Simulation summary

gas-phase proton-transfer reaction W(CH3O)Cl5 + CH3OH → W(CH3O)2Cl4 + HCl by ωB97M-V//ωB97X-D3(BJ) (ωB97X-V for some structures) (remark: this method missed its lab check on activation energies; part of the path wasn't followed, so the barrier may be higher) => activation enthalpy at 298 K (from separated reactants, singlet path) 55.5 kJ/mol
gas-phase proton-transfer reaction Al(CH3)2Cl + CH3CH2OH → Al(CH3CH2O)(CH3)Cl + CH4 by PBE0-D3(BJ)//ωB97X-D3(BJ) (remark: the same calculation in ωB97M-V missed its lab check on activation energies) => activation enthalpy at 298 K (from separated reactants, singlet path) -33.8 kJ/mol
gas-phase abstraction Pt(MeCp)(CH3)3 + CF3 → Pt(MeCp)(CH2)(CH3)2 + CHF3 by r2SCAN-D4//ωB97X-D3(BJ) (remark: the same calculation in ωB97M-V missed its lab check on activation energies) => activation enthalpy at 298 K (from separated reactants, doublet path) 2.0 kJ/mol
abstraction reaction Co(TMEDA)Cl2 + CH3 -> Co(CH3N(CH2)CH2CH2N(CH3)CH3)Cl2 + CH4 (gas phase), tmeda: tetramethylethylenediamine by PBE0-D3(BJ)//ωB97X-D3(BJ) (remark: the same calculation in ωB97M-V missed its lab check on activation energies; spin-contaminated) => activation enthalpy at 298 K (from separated reactants, triplet path) 32.2 kJ/mol
gas-phase proton-transfer reaction Ru(NH2)Cl3 + NH3 → Ru(NH2)2Cl2 + HCl by PW6B95-D3(BJ)//ωB97X-D3(BJ) (remark: the same calculation in ωB97M-V missed its lab check on activation energies; the saddle lies below the separated products) => activation enthalpy at 298 K (from separated reactants, singlet path) 9.8 kJ/mol
homogeneous gas reaction in which MoO2I2 and Al(C2H5)3 swap ligands to yield MoO2(C2H5)I and Al(C2H5)2I by ωB97M-V//ωB97X-D3(BJ) (remark: not checked against measurements) => activation enthalpy at 298 K (from separated reactants, singlet path) -36.0 kJ/mol
gas-phase protolysis Co(EtCp)2 + HCOOH → Co(EtCp)(HCOO) + EtCpH, EtCpH: 1-ethylcyclopentadiene by ωB97M-V//ωB97X-D3(BJ) (remark: this method missed its lab check on activation energies) => activation enthalpy at 298 K (from separated reactants, quartet path) 49.1 kJ/mol
gas-phase proton-transfer reaction HfI4 + PH3 → Hf(PH2)I3 + HI by PW6B95-D3(BJ)//ωB97X-D3(BJ) (remark: the same calculation in ωB97M-V missed its lab check on activation energies; the saddle lies below the separated products) => activation enthalpy at 298 K (from separated reactants, singlet path) 129.3 kJ/mol
the gas-phase ligand exchange BBr3 + SiH2Cl2 → BHBr2 + SiHBrCl2 by ωB97M-V//ωB97X-D3(BJ) (remark: not checked against measurements) => activation enthalpy at 298 K (from separated reactants, singlet path) 80.5 kJ/mol
homogeneous gas reaction in which SiF4 and SiH2Cl2 swap ligands to yield SiHF3 and SiHCl2F by ωB97M-V//ωB97X-D3(BJ) (remark: not checked against measurements) => activation enthalpy at 298 K (from separated reactants, singlet path) 167.7 kJ/mol
reaction CpNi(NO)(g) + HI(g) → NiI(NO)(g) + C5H6(g) by ωB97M-V//ωB97X-D3(BJ) (remark: this method missed its lab check on activation energies; spin-contaminated) => activation enthalpy at 298 K (from separated reactants, singlet path) 81.1 kJ/mol
Ru(CH2CHCHCH2)(CO)2 + CH3CH2I → Ru(CH2CHCHCH2)(C2H5)I(CO)2 (gas phase, oxidative addition) by PBE0-D3(BJ)//ωB97X-D3(BJ) (remark: the same calculation in ωB97M-V missed its lab check on activation energies; backside and radical paths weren't searched) => activation enthalpy at 298 K (from separated reactants, singlet path) 50.8 kJ/mol
gas-phase protolysis MoHCp(CO)3 + HCl → MoHCl(CO)3 + CpH by PBE0-D3(BJ)//ωB97X-D3(BJ) (remark: the same calculation in ωB97M-V missed its lab check on activation energies) => activation enthalpy at 298 K (from separated reactants, singlet path) 133.1 kJ/mol
gas-phase proton-transfer reaction Hf(OH)I3 + H2O → Hf(OH)2I2 + HI by ωB97M-V//ωB97X-D3(BJ) (remark: this method missed its lab check on activation energies) => activation enthalpy at 298 K (from separated reactants, singlet path) 18.5 kJ/mol
the gas-phase oxidative addition Pt(CH3)2(cod) + PH3 → PtH(CH3)2(PH2)(cod), cod: 1,5-cyclooctadiene by r2SCAN-D4//ωB97X-D3(BJ) (remark: the same calculation in ωB97M-V missed its lab check on activation energies) => activation enthalpy at 298 K (from separated reactants, singlet path) 77.0 kJ/mol
gas-phase proton-transfer reaction Ti(OH)3Cl + H2O → Ti(OH)4 + HCl by CCSD(T)//ωB97X-D3(BJ) (remark: the same calculation in ωB97M-V missed its lab check on activation energies; the saddle lies below the separated products; its basis overbinds saddles with such heavy atoms, so the barrier is probably too low) => activation enthalpy at 298 K (from separated reactants, singlet path) 23.2 kJ/mol